{"formula": "Hf3Zr2CN4", "sg": "I4mm", "case": "P at the C position, substituted fraction x = 1/5", "xc": "r²SCAN", "lattice constant a [Å]": 3.254, "lattice constant c [Å]": 23.02, "mean distance from the doped site to its 6 nearest neighbours [Å]": 2.435, "change in volume per atom [%]": 1.766}
{"formula": "Ca4Cu", "sg": "Cc", "case": "Ag at the Cu position, substituted fraction x = 1/6", "xc": "r²SCAN", "lattice constant a [Å]": 9.676, "lattice constant b [Å]": 9.695, "lattice constant c [Å]": 7.391, "mean distance from the doped site to its 8 nearest neighbours [Å]": 3.225, "change in volume per atom [%]": 0.800}
{"formula": "W2TiSi2C5", "sg": "R3m", "case": "Ge substituting for C (site 3 of 5), 1 in 20", "xc": "r²SCAN", "lattice constant a [Å]": 3.179, "lattice constant c [Å]": 41.96, "mean distance from the doped site to its 4 nearest neighbours [Å]": 2.478, "change in volume per atom [%]": 2.992}
{"formula": "Pt3Cu4", "sg": "C2/m", "xc": "r²SCAN", "lattice constant a [Å]": 11.10, "lattice constant b [Å]": 2.731, "lattice constant c [Å]": 6.483, "density [g/cm³]": 15.04, "mean distance to the nearest neighbour [Å]": 2.573, "β of the conventional cell [°]": 109.4}